At the DFT (r2SCAN) level, HgCdSTe (space group Pmm2) (+0.8% biaxial strain in the (001) plane) shows a maximum first-shell Cd–neighbour separation r_max of 2.817 angstrom and a strain perpendicular to the (001) plane of -1.263 %.

At the DFT (r2SCAN) level, Rb2PbCd2Se4 (rubidium lead cadmium selenide) (space group C2/m) (+1% uniaxial strain along [010]) shows a maximum first-shell Cd–neighbour separation r_max of 2.794 angstrom and an average strain perpendicular to the loading direction of -0.287 %.

At the DFT (r2SCAN) level, Cs2CaCd2S4 (space group C2/m) (-1.2% uniaxial strain along [100]) shows a maximum first-shell Cd–neighbour separation r_max of 2.661 angstrom and an average strain perpendicular to the loading direction of 0.267 %.

According to DFT-PBEsol, Sr2CdO3 (space group Imm2) (+0.8% biaxial strain in the (001) plane) has a maximum first-shell Cd–neighbour separation r_max of 2.525 angstrom and a strain perpendicular to the (001) plane of -0.599 %.

At the DFT (r2SCAN) level, CdHgSe2 (cadmium mercury selenide) (space group Cm) (+0.75% biaxial strain in the (001) plane) shows a maximum first-shell Cd–neighbour separation r_max of 2.668 angstrom and a strain perpendicular to the (001) plane of -0.945 %.

According to DFT (r2SCAN), Be4CdS2Se3 (space group Imm2) (-3% uniaxial strain along [010]) has a maximum first-shell Cd–neighbour separation r_max of 2.598 angstrom and an average strain perpendicular to the loading direction of 0.645 %.

At the hybrid DFT (HSE06) level, ZnCdSeTe (space group I212121) (at 4 GPa) shows a maximum first-shell Cd–neighbour separation r_max of 2.742 angstrom and a relative change in volume ΔV/V0 of -6.772 %.

At the hybrid DFT (HSE06) level, Cd3Ca2Se4Te (space group Cm) (+1.5% uniaxial strain along [100]) shows a maximum first-shell Cd–neighbour separation r_max of 3.067 angstrom and an average strain perpendicular to the loading direction of -0.413 %.

According to hybrid DFT (HSE06), Sn2CdZnP3As (space group P1) (-1% biaxial strain in the (001) plane) has a maximum first-shell Cd–neighbour separation r_max of 2.628 angstrom and a strain perpendicular to the (001) plane of 1.020 %.

At the hybrid DFT (HSE06) level, Sn2CdMgP2As2 (space group P1) (+1.5% uniaxial strain along [100]) shows a maximum first-shell Cd–neighbour separation r_max of 2.677 angstrom and an average strain perpendicular to the loading direction of -0.528 %.

At the hybrid DFT (HSE06) level, CdGaAlSSe3 (space group P1) (+1% biaxial strain in the (001) plane) shows a maximum first-shell Cd–neighbour separation r_max of 2.667 angstrom and a strain perpendicular to the (001) plane of -1.135 %.

At the hybrid DFT (HSE06) level, Hg2Cd2Mg2TeS5 (space group C2) (-1.5% uniaxial strain along [010]) shows a maximum first-shell Cd–neighbour separation r_max of 2.575 angstrom and an average strain perpendicular to the loading direction of 0.601 %.

According to DFT (r2SCAN), CdZn3S4 (cadmium zinc sulfide) (space group Amm2) (-0.8% biaxial strain in the (001) plane) has a maximum first-shell Cd–neighbour separation r_max of 2.492 angstrom and a strain perpendicular to the (001) plane of 1.004 %.